{"compound": "Zr6Pt7Al16", "space_group": "Fm-3m", "method": "r²SCAN", "Zr root mean square displacement (1D RMSD) at 0 K [angstrom]": 0.037, "Pt root mean square displacement (1D RMSD) at 0 K [angstrom]": 0.030, "Al root mean square displacement (1D RMSD) at 0 K [angstrom]": 0.049}
{"compound": "hcp hafnium", "space_group": "P6₃/mmc, no. 194", "method": "r²SCAN", "Hf root mean square displacement (1D RMSD) at 0 K [angstrom]": 0.031}
{"compound": "Sr₃P₃N₇", "space_group": "P2/c, no. 13", "method": "r²SCAN", "Sr root mean square displacement (1D RMSD) at 0 K [angstrom]": 0.041, "P root mean square displacement (1D RMSD) at 0 K [angstrom]": 0.038, "N root mean square displacement (1D RMSD) at 0 K [angstrom]": 0.055}
{"compound": "Nb₄Co₅Bi₅", "space_group": "I-4, no. 82", "method": "r²SCAN", "Nb root mean square displacement (1D RMSD) at 0 K [angstrom]": 0.034, "Co root mean square displacement (1D RMSD) at 0 K [angstrom]": 0.038, "Bi root mean square displacement (1D RMSD) at 0 K [angstrom]": 0.029}
{"compound": "MgCdGe₂As₄", "space_group": "I-4, no. 82", "method": "r2SCAN+rVV10", "Mg root mean square displacement (1D RMSD) at 0 K [angstrom]": 0.061, "Cd root mean square displacement (1D RMSD) at 0 K [angstrom]": 0.046, "Ge root mean square displacement (1D RMSD) at 0 K [angstrom]": 0.042, "As root mean square displacement (1D RMSD) at 0 K [angstrom]": 0.043}
{"compound": "CsCl-type YIr", "method": "r²SCAN", "Y root mean square displacement (1D RMSD) at 0 K [angstrom]": 0.036, "Ir root mean square displacement (1D RMSD) at 0 K [angstrom]": 0.031}
{"compound": "BaBiCuSe₃", "space_group": "P2₁/m, no. 11", "method": "r2SCAN+rVV10", "Ba root mean square displacement (1D RMSD) at 0 K [angstrom]": 0.041, "Bi root mean square displacement (1D RMSD) at 0 K [angstrom]": 0.037, "Cu root mean square displacement (1D RMSD) at 0 K [angstrom]": 0.058, "Se root mean square displacement (1D RMSD) at 0 K [angstrom]": 0.045}
{"compound": "SrCa3Ge2", "space_group": "Pmc21", "method": "r²SCAN", "Sr root mean square displacement (1D RMSD) at 0 K [angstrom]": 0.047, "Ca root mean square displacement (1D RMSD) at 0 K [angstrom]": 0.057, "Ge root mean square displacement (1D RMSD) at 0 K [angstrom]": 0.047}